Calculated properties

Calculations on Sb in place of one Ti atom 1.0 Å below the Si-terminated C49-TiSi2(021) surface (axes a < c < b, Sb relaxes off the site) with rev-vdW-DF2 (remark: the real surface would probably be partly covered by its own adatoms; metastable, as the impurity lies lower away from the site) yield a vertical position of Sb above the clean surface's outermost atoms of 1.02 Å, a Sb off-centering distance of 2.07 Å, a Sb–Si nearest-neighbour distance of 2.68 Å, a Sb Bader charge of 0.16 e and a largest host-lattice atomic displacement u_max of 0.23 Å.